Calculated properties

Calculations on BaLa2ZnO5 (space group I4/mcm) with r²SCAN yield a high-frequency relative permittivity of 4.45, a min ω_opt(Γ) of 66 cm^-1 and a highest phonon frequency at Γ with the non-analytical term correction of 626 cm^-1.
Calculations on monoclinic Sc6N5 (space group C2/m, no. 12) with r²SCAN yield a r2SCAN-calculated λ × mean-squared phonon energy of 467 meV², a r2SCAN logarithmically averaged phonon energy ħω_log of 45.8 meV and a thermodynamic critical magnetic field at 0 K of 0 mT.
Calculations on Heusler YMgZn2 with r²SCAN yield a magnetization M of 0.00 μB per atom.
Calculations on triclinic AsTeS2 (space group P1, no. 1) with r2SCAN+D4 yield a magnetization M of 0.00 μB per atom.
With r²SCAN, we obtain for Ti8SnSi7 (space group P-1) a rigidity modulus of 92 GPa and a modulus of elasticity of 227 GPa.
Calculations on orthorhombic Sc7In3 (space group Immm, no. 71) with r2SCAN+rVV10 yield an a* minus b* in the CIE L*a*b* colour space of -4.5.
Calculations on cubic LiGaSi (space group F-43m, no. 216) with r²SCAN yield a lattice thermal conductivity along the a axis at room temperature from the Boltzmann transport equation with r2SCAN of 11.38 W/m·K, a κ_lat,b (300 K, BTE, r2SCAN) of 11.38 W/m·K, a c-axis phonon thermal conductivity κph at room temperature (Boltzmann transport equation, r²SCAN meta-GGA) of 11.38 W/m·K, a phonon mean free path at which the normalized cumulative κL reaches 0.5 (BTE with r2SCAN, T = 300 K) of 78.7 nm, a Tr(κL)/3 of the isotopically pure material at room temperature (BTE, r2SCAN functional) of 11.80 W/m·K and a proportion of heat-carrying phonon scattering due to four-phonon interactions in an r2SCAN BTE calculation at room temperature of 14.8 %.
With r²SCAN, we obtain for an orthorhombic Sr2Y2O5(010) slab (space group Cmce, no. 64) a γ_surf of 1.06 J m-2.
With r2SCAN, quasi-harmonic to first order, we obtain for cubic Co13Ni16 (space group I-43m, no. 217) a mean linear thermal expansion coefficient at room temperature from r2SCAN of 11.4 ×10⁻⁶ K⁻¹, a linear thermal expansivity α averaged from 300 K to 1000 K using the r2SCAN meta-GGA of 12.1 ×10⁻⁶ K⁻¹, a mode-averaged Grüneisen parameter at room temperature calculated with the r²SCAN functional of 1.99 and a (∂P/∂T)_V at room temperature (r2SCAN) of 7.15 MPa/K.
With r2SCAN's bands fitted to HSE06's (with spin-orbit coupling), we obtain for orthorhombic CaInBr3 (space group Cmcm, no. 63) a band gap used in the calculation (HSE06 with spin-orbit coupling) of 3.84 eV.
With r2SCAN+rVV10, we obtain for an orthorhombic TmRhO3(011) slab (space group Pnma, no. 62) a γ_surf of 2.47 J m-2.
With r²SCAN, we obtain for a tetragonal PtAu(102) slab (space group P4/mmm, no. 123) a γ_surf of 1.44 J m-2.
Calculations on zinc-blende ZnSe with a model fitted to full electron-phonon transport (PBEsol, on bands fitted to HSE06's) yield an n-type PF_max (averaged over directions, model fitted to full electron-phonon matrix elements) of 5.3 μW/(cm K²).
With self-consistent phonons (a learned potential corrected by r2SCAN+rVV10, on DFT's structure as the potential relaxed it when warm), we obtain for kesterite-type Ag2ZnGeS4 (temperature: 300) a lowest static phonon frequency in the supercell at room temperature (SCPH, r2SCAN-corrected potential) of 22 cm^-1, a SCPH static frequency of the lowest cell-doubling phonon at room temperature with an r2SCAN-corrected MLIP of 30 cm^-1, a lowest static optical phonon frequency at Γ (SCPH, r²SCAN-corrected potential, 300 K) of 26 cm^-1, a static frequency of the lowest zone-center optical phonon, if polar, at room temperature (SCPH, r2SCAN-corrected potential) of 26 cm^-1, a lattice anharmonicity σ for thermal plus zero-point displacements at room temperature by SCPH with an r2SCAN-corrected machine-learning force field of 0.28 and a mean atomic volume at room temperature by SCPH with an r²SCAN-corrected machine-learned force field of 21.30 Å3/atom.
Calculations on tetragonal BeSiSb2 (space group I-42d, no. 122) with PBEsol, with HSE06's band energies yield a hole weighted mobility μw (mobility × DOS mass^(3/2)) of 400 cm² V⁻¹ s⁻¹, an in-plane hole mobility (ab plane of a tetragonal, trigonal or hexagonal crystal) of 1600 cm² V⁻¹ s⁻¹, an electron mobility along [001] (tetragonal) or [0001] (trigonal or hexagonal) of 410 cm² V⁻¹ s⁻¹ and an ambipolar mobility of 904 cm² V⁻¹ s⁻¹.
With r2SCAN+rVV10, we obtain for rhombohedral HoRh3Ge7 (space group R-3c, no. 167) a mass density of 8.98 g/cm^3, a decomposition energy (negative if stable) of 2 meV per atom and a density of states at the Fermi energy of 0.18 per eV per atom.
Calculations on Y8As3S4 (space group C2/m) with r²SCAN yield a mass density of 4.95 g/cm^3, a decomposition energy (negative if stable) of 20 meV per atom, an energy of cohesion of 5.50 eV/atom and a density of states at the Fermi energy of 0.36 per eV per atom.
With r²SCAN, we obtain for a monoclinic ZrVO4(010) slab (space group P2/c, no. 13) a γ_surf of 0.98 J m-2.
Calculations on orthorhombic Ge2N3H (space group Cmc21, no. 36) with Boltzmann equation in r2SCAN yield a mean phonon Γ/ω at room temperature (r2SCAN BTE) of 11.27 %.
Calculations on hexagonal YAgSn (space group P63mc, no. 186) with r²SCAN yield a rigidity modulus of 46 GPa and a modulus of elasticity of 115 GPa.
With r²SCAN, we obtain for rhombohedral La2MgNi9 (space group R3m, no. 160) (remark: the magnetic order is undecided) a maximum local magnetic moment of 0.36 μ_B, a magnetization of 0.14 T, a magnitude of the spin polarisation of the Fermi-level density of states of 48 % and an energy gain of the FM state over the most stable alternative spin configuration of 2 meV per magnetic atom.
Calculations on monoclinic AgV3O8 (space group P21/m, no. 11) with r²SCAN (remark: without LO-TO splitting) yield a maximum zone-center phonon frequency (no LO-TO splitting) of 1012 cm^-1.
Calculations on a rhombohedral Pb3SnTe4(01-18) slab (space group R-3m, no. 166) with r2SCAN+rVV10 yield an E_vac − E_VBM of 4.57 eV.
With PBEsol, we obtain for tetragonal Pd4Cu3Al2 (space group I4/mmm, no. 139) a formation energy per atom of -0.54 eV/atom.
With r2SCAN+rVV10, we obtain for tetragonal ZnSe2 (space group P-421m, no. 113) (temperature: 300, grain: 20) a c-axis phonon thermal conductivity κph at room temperature (Boltzmann transport equation, r²SCAN meta-GGA) of 1.53 W/m·K.
With r²SCAN, we obtain for Ho11Ni4Al9 (space group Cmmm) a formation energy per atom of -0.53 eV/atom.
Calculations on sulvanite-type Cu3TaS4 (space group P-43m) (temperature: 300) with Boltzmann equation in the hybrid HSE06 yield a HSE06-BTE ⟨κl⟩ at room temperature of 4.75 W/m·K, a κL along the lowest-κ direction at room temperature (HSE06, BTE) of 4.75 W/m·K, a max-to-min anisotropy ratio of the phonon thermal conductivity at room temperature from HSE06 BTE calculations of 1.00, a HSE06-BTE average phonon linewidth normalized by frequency at room temperature of 2.86 % and a relative weight of the Wigner coherence term in κ_lat at room temperature (BTE with the HSE06 hybrid functional) of 2.10 %.
Calculations on tetragonal Na2HgGeO4 (space group I-4, no. 82) with r²SCAN yield a magnetization M of 0.00 μB per atom.
Calculations on palmierite-type Sr3V2O8 with r2SCAN+rVV10 yield a calculated VBM–CBM gap of 4.11 eV. In experiments on it, the optical gap is 3.85 eV (rhombohedral, fundamental absorption boundary, optical absorption).
With phonons at Γ and the response to a field (r2SCAN), we obtain for cubic Ge3P4 (space group P-43m, no. 215) a static dielectric constant used in AMSET of 15.6 and an effective polar optical phonon energy of 38 meV.
With r2SCAN+rVV10, we obtain for hexagonal NbS2 (space group P-6m2, no. 187) a mass density of 4.42 g/cm^3, a decomposition energy (negative if stable) of 0 meV per atom and a density of states at the Fermi energy of 0.49 per eV per atom. As measured, NbS2 (rhombohedral, R3m) has a density of 4.4 g/cm³ (298 K).
Calculations on tetragonal Nb2Si (space group I4/mcm, no. 140) with r²SCAN yield an intrinsic London penetration depth from r²SCAN, with any correction for spin-orbit coupling of 71 nm, an intrinsic coherence length ξ0 (r²SCAN, SOC-corrected where applicable) of 1041 nm, a λep⟨(ħω)²⟩ in r²SCAN, including any correction for spin–orbit coupling of 189 meV² and a logarithmic average phonon frequency ω_log in r2SCAN, including any spin-orbit correction of 18.1 meV.